DFT (r2SCAN) predicts that hexagonal Ga₃Cu₃Pd (space group P6₃/m) has a resistivity times mean free path along worst axis of 14.5 ×10⁻¹⁶ Ω m².
DFT (r2SCAN) gives rhombohedral AlAg₆Mg₈ (space group R3̄) a resistivity times mean free path along worst axis of 14.9 ×10⁻¹⁶ Ω m².
DFT (r2SCAN) predicts that orthorhombic Zn₅Ba (space group Cmcm) has a resistivity times mean free path along worst axis of 25.8 ×10⁻¹⁶ Ω m².
DFT (r2SCAN) predicts that tetragonal Ga₂CuPt₄Cr (space group P4/mmm) has a resistivity times mean free path along worst axis of 18.0 ×10⁻¹⁶ Ω m².